Computed values

- (001)-(2×1) surface of Si, clean away from the reaction site, reaction F* + H* → HF(g) (recombinative desorption) at facing atoms of two dimer rows (Si-F and Ge-H), surface cell area 2.36 nm²: r2SCAN+rVV10 (remark: a bare dimer is flat rather than buckled in some state) TS distance between the F and H atoms that become bonded 1.08 angstrom, transition-state interatomic distance of the Ge–H bond broken in the reaction 2.13 angstrom, transition-state interatomic distance of the Si–F bond broken in the reaction 2.04 angstrom, lower bound on the TS imaginary frequency 291 cm^-1